{"formula": "YZrN", "sg": "R-3m", "case": "no spin", "xc": "rev-vdW-DF2", "mass density [g/cm^3]": 5.90, "Fermi-level density of states [per eV per atom]": 0.823}